Simulation summary

Within r²SCAN with HSE06 band edges, a Mo interstitial defect (Mo_i) in 4H-SiC (P6_3mc) is found to have a structural relaxation energy after a defect of charge 0 captures a hole of 0.38 eV, a mean phonon energy ħω for hole capture at q = 0 of 79 meV, a lower bound on the electron–phonon coupling strength (Huang–Rhys S) for hole capture at defect charge 0 of 4.9, a classical hole capture barrier from the configuration coordinate diagram (initial charge 0) of 1.68 eV, an emission peak energy for radiative hole capture in charge state 0 of 1.61 eV and a PL FWHM (300 K, hole capture, initial charge 0) of 0.43 eV.